Simulation summary

Task: estimate the BLYP+U result for chalcopyrite ZnSnN2 [#122] (at a pressure of 7.5 GPa).
Answer: atomic volume 13 Å^3/atom

Task: estimate the WC result for Al2S2Te [#109].
Answer: atomic volume 25 Å^3/atom

Q: What does r2SCAN+SOC give for Ta3Mo5 intermetallic [#65]?
A: The atomic volume is 16 Å^3/atom.

Q: What does r2SCAN+D3(BJ) give for H3S2 [#1] (at a pressure of 1.5 GPa)?
A: The atomic volume is 13 Å^3/atom.